1. monoclinic (P21/c) HfO2, clamped to the polar phase's (111) plane at 0% biaxial strain, in its own lowest orientation: r²SCAN+rVV10 (remark: not checked against measurements; the monoclinic phase is strongly distorted) pseudocubic short-axis length 5.048 Å, intermediate axis length of the pseudocubic unit cell 5.161 Å, longest edge of the pseudocubic cell 5.388 Å
2. monoclinic (P21/c) HfO₂ with La on 6.25% and Gd on 6.25% of cation sites and compensating vacancies on 3.12% of O sites, stress-free, one quasi-random Hf28La2Gd2O62 cell: r²SCAN+rVV10 (remark: not checked against measurements) pseudocubic short-axis length 5.133 Å, intermediate axis length of the pseudocubic unit cell 5.230 Å, longest edge of the pseudocubic cell 5.294 Å
3. C:ZrO₂ in the antipolar Pbca phase, 12.5 cation% C, stress-free, one quasi-random Zr28C4O64 cell: r2SCAN meta-GGA (remark: not checked against measurements) pseudocubic short-axis length 5.043 Å, intermediate axis length of the pseudocubic unit cell 5.141 Å, longest edge of the pseudocubic cell 5.304 Å
4. (Gd, Ta) co-doped monoclinic ZrO₂ (P21/c) with 12.5% Gd and 12.5% Ta on the cation sites, stress-free, one quasi-random Zr24Gd4Ta4O64 cell: GGA-PBEsol (remark: not checked against measurements) pseudocubic short-axis length 5.144 Å, intermediate axis length of the pseudocubic unit cell 5.241 Å, longest edge of the pseudocubic cell 5.302 Å
5. monoclinic P21/c Hf₀.₂₅Zr₀.₇₅O₂ with uncompensated V_O on 1.56% of the O sites, stress-free, one quasi-random Zr24Hf8O63 cell: DFT-LDA (remark: not checked against measurements) pseudocubic short-axis length 5.073 Å, intermediate axis length of the pseudocubic unit cell 5.176 Å, longest edge of the pseudocubic cell 5.220 Å
6. Y-doped antipolar orthorhombic Pbca ZrO₂ with 6.25% Y on the cation sites and 1.56% charge-compensating O vacancies on the O sites, clamped to the polar phase's (111) plane at -1% biaxial strain, in its own lowest orientation, one quasi-random Zr30Y2O63 cell: r2SCAN meta-GGA (remark: not checked against measurements) pseudocubic short-axis length 5.047 Å, intermediate axis length of the pseudocubic unit cell 5.111 Å, longest edge of the pseudocubic cell 5.263 Å
7. Zr-doped monoclinic (P21/c) HfO₂ with 25% of the cation sites substituted, the dopants filling adjacent cation planes in turn, normal to the polar phase's c axis, stress-free, Hf24Zr8O64 cell: r²SCAN+rVV10 pseudocubic short-axis length 5.099 Å, intermediate axis length of the pseudocubic unit cell 5.196 Å, longest edge of the pseudocubic cell 5.267 Å
8. non-polar orthorhombic (Pbcn) Hf0.5Zr0.5O2 with Ti on 9.38% of the cation sites, stress-free, one quasi-random Zr15Hf14Ti3O64 cell: r2SCAN meta-GGA (remark: not checked against measurements) pseudocubic short-axis length 4.916 Å, intermediate axis length of the pseudocubic unit cell 5.192 Å, longest edge of the pseudocubic cell 5.699 Å
9. polar orthorhombic (Pca21) ZrO₂ with Si on 6.25% of the cation sites, clamped to the polar phase's (001) plane at +3% biaxial strain, in its own lowest orientation, one quasi-random Zr30Si2O64 cell: DFT-LDA (remark: not checked against measurements; the best-oriented polar phase is strongly distorted) pseudocubic short-axis length 4.906 Å, intermediate axis length of the pseudocubic unit cell 5.154 Å, longest edge of the pseudocubic cell 5.394 Å
10. indium and niobium co-doped HfO₂, antipolar orthorhombic phase (Pbca), at 3.12% and 3.12% of cation sites, respectively, stress-free, one quasi-random Hf30InNbO64 cell: GGA-PBEsol (remark: not checked against measurements) pseudocubic short-axis length 4.990 Å, intermediate axis length of the pseudocubic unit cell 5.047 Å, longest edge of the pseudocubic cell 5.217 Å
11. ZrO₂ (monoclinic, P21/c), clamped to the polar phase's (011) plane at +3% biaxial strain, in its own lowest orientation: GGA-PBEsol (remark: not checked against measurements) pseudocubic short-axis length 4.920 Å, intermediate axis length of the pseudocubic unit cell 5.066 Å, longest edge of the pseudocubic cell 5.415 Å
12. P21/c monoclinic phase of Hf₀.₅Zr₀.₅O₂ with Ge dopants occupying 18.8% of cation sites, stress-free, one quasi-random Hf13Zr13Ge6O64 cell: HSE06 hybrid DFT (remark: not checked against measurements; the monoclinic phase is strongly distorted) pseudocubic short-axis length 5.068 Å, intermediate axis length of the pseudocubic unit cell 5.075 Å, longest edge of the pseudocubic cell 5.366 Å
13. antipolar Pbca phase of Hf₀.₅Zr₀.₅O₂, clamped to the polar phase's (001) plane at +1% biaxial strain, in its own lowest orientation, one quasi-random Hf16Zr16O64 cell: r²SCAN+rVV10 (remark: not checked against measurements) pseudocubic short-axis length 4.975 Å, intermediate axis length of the pseudocubic unit cell 5.090 Å, longest edge of the pseudocubic cell 5.303 Å
14. Ba-doped monoclinic HfO₂ (P21/c) with Ba on 3.12% of cation sites and charge-compensating vacancies on 1.56% of O sites, clamped to the polar phase's (111) plane at +1% biaxial strain, in its own lowest orientation, one quasi-random Hf31BaO63 cell: GGA-PBEsol (remark: not checked against measurements) pseudocubic short-axis length 4.919 Å, intermediate axis length of the pseudocubic unit cell 5.090 Å, longest edge of the pseudocubic cell 5.290 Å
15. tetragonal (P42/nmc) HfO2 with Al on 6.25% of the cation sites and compensating vacancies on 1.56% of the O sites, clamped to the polar phase's (111) plane at +1% biaxial strain, in its own lowest orientation, one quasi-random Hf30Al2O63 cell: DFT-LDA (remark: not checked against measurements; the tetragonal cell is distorted, and is tetragonal only on average) pseudocubic short-axis length 5.009 Å, intermediate axis length of the pseudocubic unit cell 5.018 Å, longest edge of the pseudocubic cell 5.154 Å
16. P21/c monoclinic phase of Hf₀.₅Zr₀.₅O₂ with Si dopants occupying 6.25% of cation sites, clamped to the polar phase's (111) plane at -2% biaxial strain, in its own lowest orientation, one quasi-random Hf15Zr15Si2O64 cell: r2SCAN meta-GGA (remark: not checked against measurements; the monoclinic phase is strongly distorted) pseudocubic short-axis length 5.028 Å, intermediate axis length of the pseudocubic unit cell 5.159 Å, longest edge of the pseudocubic cell 5.380 Å
17. La-doped antipolar orthorhombic Pbca Hf₀.₅Zr₀.₅O₂ with 6.25% La on the cation sites and 1.56% charge-compensating O vacancies on the O sites, clamped to the polar phase's (111) plane at -2% biaxial strain, in its own lowest orientation, one quasi-random Hf15Zr15La2O63 cell: GGA-PBEsol (remark: not checked against measurements) pseudocubic short-axis length 4.999 Å, intermediate axis length of the pseudocubic unit cell 5.061 Å, longest edge of the pseudocubic cell 5.226 Å
18. Mn-doped antipolar orthorhombic Pbca HfO₂ with 9.38% Mn on the cation sites and 4.69% charge-compensating O vacancies on the O sites, stress-free, one quasi-random Hf29Mn3O61 cell: DFT-LDA (remark: not checked against measurements) pseudocubic short-axis length 4.965 Å, intermediate axis length of the pseudocubic unit cell 5.025 Å, longest edge of the pseudocubic cell 5.122 Å
19. tetragonal (P42/nmc) ZrO₂ doped with 9.38 at.% Ti (cation basis), stress-free, one quasi-random Zr29Ti3O64 cell: HSE06 hybrid DFT (remark: not checked against measurements) pseudocubic short-axis length 5.054 Å, intermediate axis length of the pseudocubic unit cell 5.066 Å, longest edge of the pseudocubic cell 5.229 Å
20. tetragonal (P42/nmc) ZrO₂ doped with 6.25 at.% Si (cation basis), stress-free, one quasi-random Zr30Si2O64 cell: r2SCAN meta-GGA (remark: not checked against measurements) pseudocubic short-axis length 5.071 Å, intermediate axis length of the pseudocubic unit cell 5.082 Å, longest edge of the pseudocubic cell 5.232 Å
21. tetragonal P42/nmc HfO₂ co-doped with Gd on 6.25% of cation sites and F on 3.12% of anion sites, stress-free, one quasi-random Hf30Gd2O62F2 cell: HSE06 hybrid DFT (remark: not checked against measurements; the tetragonal cell is distorted, and is tetragonal only on average) pseudocubic short-axis length 5.094 Å, intermediate axis length of the pseudocubic unit cell 5.114 Å, longest edge of the pseudocubic cell 5.237 Å
22. centrosymmetric orthorhombic (Pbcn) Hf₀.₅Zr₀.₅O₂ with Mg dopants on 3.12% of the metal sites and dopant-compensating vacancies on 1.56% of the O sites, stress-free, one quasi-random Zr16Hf15MgO63 cell: r²SCAN+rVV10 (remark: not checked against measurements) pseudocubic short-axis length 4.979 Å, intermediate axis length of the pseudocubic unit cell 5.188 Å, longest edge of the pseudocubic cell 5.630 Å
23. tetragonal (P42/nmc) ZrO2 with Al on 6.25% of the cation sites, Y on 6.25% of the cation sites and compensating vacancies on 3.12% of the O sites, stress-free, one quasi-random Zr28Al2Y2O62 cell: r²SCAN+rVV10 (remark: not checked against measurements) pseudocubic short-axis length 5.079 Å, intermediate axis length of the pseudocubic unit cell 5.104 Å, longest edge of the pseudocubic cell 5.138 Å
24. tetragonal P42/nmc Hf₀.₅Zr₀.₅O₂ with Ba substituting 3.12% of the cation sites and charge-compensating vacancies on 1.56% of the O sites, clamped to the polar phase's (001) plane at +2% biaxial strain, in its own lowest orientation, one quasi-random Zr16Hf15BaO63 cell: DFT-LDA (remark: not checked against measurements; the tetragonal cell is distorted, and is tetragonal only on average) pseudocubic short-axis length 5.024 Å, intermediate axis length of the pseudocubic unit cell 5.099 Å, longest edge of the pseudocubic cell 5.321 Å
25. antipolar orthorhombic (Pbca) HfO2 with Al on 12.5% of the cation sites and compensating vacancies on 3.12% of the O sites, with the dopants filling adjacent cation planes in turn, normal to the polar phase's c axis, stress-free, Hf28Al4O62 cell: DFT-LDA (remark: not checked against measurements) pseudocubic short-axis length 4.918 Å, intermediate axis length of the pseudocubic unit cell 4.957 Å, longest edge of the pseudocubic cell 5.127 Å
26. HfO₂, tetragonal, S.G. P42/nmc, cation sites 12.5% Lu and 12.5% Nb, stress-free, one quasi-random Hf24Lu4Nb4O64 cell: HSE06 hybrid DFT (remark: not checked against measurements; the tetragonal cell is distorted, and is tetragonal only on average) pseudocubic short-axis length 5.081 Å, intermediate axis length of the pseudocubic unit cell 5.098 Å, longest edge of the pseudocubic cell 5.180 Å
27. ZrO₂, tetragonal, S.G. P42/nmc, cation sites 12.5% Ga and 12.5% Ta, stress-free, one quasi-random Zr24Ga4Ta4O64 cell: DFT-LDA (remark: not checked against measurements) pseudocubic short-axis length 4.992 Å, intermediate axis length of the pseudocubic unit cell 4.995 Å, longest edge of the pseudocubic cell 5.154 Å
28. Ca-doped antipolar orthorhombic Pbca HfO₂ with 6.25% Ca on the cation sites and 3.12% charge-compensating O vacancies on the O sites, stress-free, one quasi-random Hf30Ca2O62 cell: DFT-LDA (remark: not checked against measurements) pseudocubic short-axis length 4.948 Å, intermediate axis length of the pseudocubic unit cell 5.039 Å, longest edge of the pseudocubic cell 5.192 Å
29. antipolar orthorhombic (Pbca) ZrO2 with Y on 6.25% of the cation sites, Gd on 6.25% of the cation sites and compensating vacancies on 3.12% of the O sites, stress-free, one quasi-random Zr28Y2Gd2O62 cell: DFT-LDA (remark: not checked against measurements) pseudocubic short-axis length 5.057 Å, intermediate axis length of the pseudocubic unit cell 5.096 Å, longest edge of the pseudocubic cell 5.180 Å
30. (Ca, Ta) co-doped monoclinic ZrO₂ (P21/c) with 3.12% Ca and 6.25% Ta on the cation sites, stress-free, one quasi-random Zr29Ta2CaO64 cell: r²SCAN+rVV10 (remark: not checked against measurements) pseudocubic short-axis length 5.123 Å, intermediate axis length of the pseudocubic unit cell 5.229 Å, longest edge of the pseudocubic cell 5.282 Å
31. HfO₂, tetragonal, S.G. P42/nmc, cation sites 6.25% Y and 6.25% Ta, stress-free, one quasi-random Hf28Y2Ta2O64 cell: HSE06 hybrid DFT (remark: not checked against measurements; the tetragonal cell is distorted, and is tetragonal only on average) pseudocubic short-axis length 5.080 Å, intermediate axis length of the pseudocubic unit cell 5.086 Å, longest edge of the pseudocubic cell 5.206 Å
32. tetragonal (P42/nmc) ZrO2 with Al on 6.25% of the cation sites and compensating vacancies on 1.56% of the O sites, with the dopants filling adjacent cation planes in turn, normal to the polar phase's b axis, stress-free, Zr30Al2O63 cell: DFT-LDA (remark: not checked against measurements) pseudocubic short-axis length 5.025 Å, intermediate axis length of the pseudocubic unit cell 5.040 Å, longest edge of the pseudocubic cell 5.041 Å